Computed values

| formula | symmetry | system | theory | remark | relative energy vs. the P63mc polymorph [meV/atom] |
|---|---|---|---|---|---|
| trigonal InSeBr | P3m1, no. 156 | - | vdW-DF3-opt1 | - | -0.95 |
| hexagonal Te2Se | P63mc, no. 186 | initial space group Cmc21 | r²SCAN | doubtful: it includes the strain energy of another functional's geometry | 0.03 |
| hexagonal GaNiAgSc | P-6m2, no. 187 | - | HSE06 | doubtful: it includes the strain energy of another functional's geometry | 9.61 |
| InGeP | R3m | - | BLYP | doubtful: it includes the strain energy of another functional's geometry | -26.34 |
| wurtzite ZnS | P63mc | started as wurtzite | LDA | doubtful: it includes the strain energy of another functional's geometry | 4.73 |
| hexagonal AgCaAs | P-62m, no. 189 | - | WC | - | -59.11 |
| hexagonal SnCuHf | P63/mmc, no. 194 | - | r²SCAN | - | 13.25 |
| 2H-SiC | - | initially wurtzite | WC | - | 4.53 |